DFT results

Calculations on Li2GeAs2 in Fdd2 with r2SCAN yield a r2SCAN electronic dielectric constant of 9.39.
Calculations on Cu6SnTa6SiO22 in R-3 with r²SCAN+U yield a theoretical band gap Eg of 2.46 eV.